We ran scalar-relativistic r2SCAN on an isolated pair of neutral Sr atoms (lowest electronic state found, the interaction energy over the bare nuclei's repulsion) (remark: not checked against measurements) and found that its V(r)/[Z₁Z₂e²/(4πε₀r)] at a separation of 1.3 Å is 0.00436, its V(r)/[Z₁Z₂e²/(4πε₀r)] at a separation of 1.4 Å is 0.00333, its V(r)/[Z₁Z₂e²/(4πε₀r)] at a separation of 1.5 Å is 0.00258, its V(r)/[Z₁Z₂e²/(4πε₀r)] at a separation of 1.6 Å is 0.00199, its V(r)/[Z₁Z₂e²/(4πε₀r)] at a separation of 1.8 Å is 0.00120 and its V(r)/[Z₁Z₂e²/(4πε₀r)] at a separation of 2 Å is 0.000740.